DFT results

yttrium zirconium nitride (Y2ZrN3) [P-3m1], at 8 GPa; PBEsol+SOC; electronic density of states near the Fermi level (within about 0.2 eV) 0.186 states/eV per atom
GdHO [P4/nmm]; SevenNet-0 (machine-learned potential); lowest q = 0 optical phonon frequency ν_opt (minus sign if imaginary) 88.89 cm⁻¹
GaN4PZn2 [I-4]; optPBE-vdW; directionally averaged hole effective mass (harmonic mean) 1.047 m_e; Hill-averaged shear modulus G_H 100.6 GPa; modulus of elasticity (Hill average) 253.2 GPa; elastic constant C11 265.0 GPa; elastic constant C12 119.7 GPa
PdAu2Zn2 [R-3m], -1.5% biaxial strain in the (0001) plane; r2SCAN meta-GGA; lattice strain perpendicular to the (0001) planes 2.035 %